Formula, Symmetry, Case, Method, Remark, Result, experimental value
orthorhombic ordered TiGa0.75Al0.25, "Pmmm, No. 47", -, WC, -, DOS near E_F (about ±0.2 eV) 0.762 states/eV per atom, -
B20 MnSi, -, "biaxial ε_∥ = -2.25%, (001) plane", DFT-LDA, -, DOS near E_F (about ±0.2 eV) 0.991 states/eV per atom; degree of spin polarisation around E_F -6.20 %; max. atomic spin moment m_s 0.502 μB, "unstrained MnSi (cubic B20, P213): ordered moment = 0.4 μB (for Mn, helimagnetic ordered state)"
tetragonal Pr2RuFeSi2, "P-4m2, No. 115", -, DFT (PBEsol), doubtful, DOS near E_F (about ±0.2 eV) 2.289 states/eV per atom; degree of spin polarisation around E_F 63.99 %; max. atomic spin moment m_s 1.924 μB, -
tetragonal Ba2TiNbO6, "P4/mmm, No. 123", -, DFT (PBEsol), -, DOS near E_F (about ±0.2 eV) 0.207 states/eV per atom, -
tetragonal Zr2Ge2SeO, "P4mm, No. 99", with the lattice vectors of Zr2Ge2SO, DFT (PBEsol), doubtful, DOS near E_F (about ±0.2 eV) 0.099 states/eV per atom, -
Co2HfSi2, I4/mmm, -, WC, -, DOS near E_F (about ±0.2 eV) 0.523 states/eV per atom, -
WSiC2, P63mc, -, DFT (PBE), -, DOS near E_F (about ±0.2 eV) 0.477 states/eV per atom, -
MgPd6Au, P4/mmm, -, DFT (PBE), -, DOS near E_F (about ±0.2 eV) 1.020 states/eV per atom, -
Cu3Au-type PtCu3, -, -, DFT (PBEsol), -, DOS near E_F (about ±0.2 eV) 0.436 states/eV per atom, -
L12 TiPt3, "Pm-3m, No. 221", -, r2SCAN meta-GGA, doubtful, DOS near E_F (about ±0.2 eV) 0.291 states/eV per atom, -
trigonal InAlNSb, "P3m1, No. 156", -, PBE+D3(BJ), -, DOS near E_F (about ±0.2 eV) 0.212 states/eV per atom, -
isoferroplatinum (Pt3Fe), -, -, WC, -, DOS near E_F (about ±0.2 eV) 1.136 states/eV per atom; Fermi-surface average of v_F 3.202 10⁵ m/s; degree of spin polarisation around E_F -36.86 %; max. atomic spin moment m_s 3.198 μB, ordered moment = 3.3 μB (for Fe)
orthorhombic ordered Zr0.5Ti0.5Si, "Pmc2_1, No. 26", +0.5% strain applied along the [001] axis, DFT (PBE), -, DOS near E_F (about ±0.2 eV) 0.294 states/eV per atom, -
monoclinic HfZr2MoC2N2, "Cm, No. 8", "+2.25% biaxial strain in (001), no Poisson relaxation", revTPSS, -, DOS near E_F (about ±0.2 eV) 0.499 states/eV per atom, -
TiTaCN, R3m, at 4 GPa, r2SCAN meta-GGA, -, DOS near E_F (about ±0.2 eV) 0.322 states/eV per atom; Fermi-surface average of v_F 6.835 10⁵ m/s, -
InGaSb2, P4/mmm, -, LAK, -, DOS near E_F (about ±0.2 eV) 0.442 states/eV per atom; Fermi-surface average of v_F 9.781 10⁵ m/s, -